Q: What does PET-MAD-S 1.6 (machine-learned potential) give for VPd2 in Immm (-2.4% uniaxial strain along [001], other dimensions held)?
A: The lowest optical phonon at the zone centre (negative if imaginary) is 143.0 cm⁻¹.

Task: estimate the GGA-PBEsol result for intermetallic Ba4LiZn in P4/mmm.
Answer: bulk modulus 12 GPa

Q: What does GGA-PBEsol give for TlSbTeO6 in P312 (+1% biaxial strain parallel to (0001))?
A: The static dielectric constant is 11.3.

Task: estimate the r²SCAN result for HgZn3Se2Te2 in P3m1 (+3% uniaxial strain along [11-20]).
Answer: volume 27.5 Å³ per atom

Task: estimate the HSEsol result for InAl3N2P2 in Cm (on the lattice of InAl3N2As2) (remark: doubtful).
Answer: computed smallest direct gap 0.516 eV

Q: What does r2SCAN+SOC give for Cs4TlICl4 in I4/m (remark: doubtful)?
A: The hole mass (harmonic mean over directions) is 0.612 m_e.

Q: What does GGA-PBEsol give for LaIr2B2N in I4/mmm?
A: The elastic constant C33 is 358.6 GPa, the elastic constant C44 is 90.42 GPa, the Poisson's ratio (Hill average) is 0.322, the longitudinal speed of sound in a polycrystal is 5.540 km/s, the transverse speed of sound in a polycrystal is 2.837 km/s and the elastic Debye temperature is 406.9 K.

Task: estimate the r²SCAN result for YTiB4 (yttrium titanium boride) in Pmma (2:2 superlattice).
Answer: electron-phonon coupling constant λ 0.340 and electrons' mean free path at 300 K 9.421 nm

Q: What does LAK give for CSi3Ge4 in R3m?
A: The density of states within about 0.2 eV of the Fermi level is 0.040 states/eV per atom.

Q: What does GGA-PBEsol give for Y3Sc2InN6 (yttrium scandium indium nitride) in C2/m (+1.2% axial strain in the [010] direction) (remark: doubtful)?
A: The mean electronic relative permittivity is 10.42 and the long-wavelength refractive index (mean over directions) is 3.227.

Task: estimate the GGA-PBEsol result for Mg2ZnSSe2 in Imm2 (remark: without LO-TO splitting).
Answer: highest zone-center phonon 338 cm⁻¹

Q: What does AM05 give for intermetallic V3Zn in Pm-3n?
A: The density of states within about 0.2 eV of the Fermi level is 1.853 states/eV per atom.